DFT results

Q: What does r²SCAN give for Na3LiSr2O4 (Cm) (-1% biaxial strain in the (100) plane)?
A: The distance from O to its farthest first-shell neighbor is 2.639 Å and the out-of-plane strain ε$_{⊥}$ for the (100) orientation is 0.903 %.

Task: estimate the r²SCAN result for orthorhombic InBiO$_{4}$ (#65) (biaxial ε$_{∥}$ = +0.75%, (001) plane).
Answer: distance from O to its farthest first-shell neighbor 2.198 Å and out-of-plane strain ε$_{⊥}$ for the (001) orientation -0.548 %